Calculated properties

Compound  System  Method  Remark  E_a relative to separately adsorbed reactants [eV]
reaction Ru(acac)2(CO)2* + O* → Ru(CH3C(O)CHC(CH2)O)(acac)(CO)2* + OH* on Ru(0001)  acac: acetylacetonate  optB88-vdW//rev-vdW-DF2  the same calculation in rev-vdW-DF2 missed its lab check  1.12